Calculated properties

Q: What does r2SCAN meta-GGA give for Sb substituting for Sn in SnSi5Ge6 (C2) (1 in 4)?
A: The substitution energy E_sub is 0.74 eV.

Q: What does GGA-PBE give for the neutral point defect Te_S (site 2 of 2) in Pb₄S₂SeTe (R3m, No. 160) (32-site supercell, all Δμ = 0 relative to the elemental phases)?
A: The defect formation energy is 0.51 eV.

Task: estimate the MS2 result for the (100) surface of Ga4AlP4As (Imm2) (7.8 Å film).
Answer: calculated smallest valence-to-conduction band gap at the same k-point 1.938 eV

Q: What does WC give for ZrTiO₄(010) surface (P2₁/m, No. 11) (3.6 Å thick)?
A: The electron affinity (EA) is 4.09 eV.

Q: What does HSE06@PBE give for a (112̄0) surface slab of AlBN₂ (thickness ≈ 9 Å, indexed as {110} in the underlying cubic cell)?
A: The electron affinity (EA) is 2.15 eV.

Task: estimate the GGA-PBE result for Cu₂Al₃(101̄0) surface (P3̄m1, No. 164) (14.4 Å thick).
Answer: surface energy 1.37 J/m^2

Q: What does GGA-PBE give for YNbO₄(001) surface (P2/c, No. 13) (10.5 Å thick)?
A: The electron affinity (EA) is 3.56 eV.

Q: What does GGA-PBEsol give for the neutral point defect V_Hf in rock-salt HfC (Fm3̄m, No. 225) (supercell size: 32 atoms, chemical potential limit: C-rich)?
A: The defect formation energy is 7.46 eV.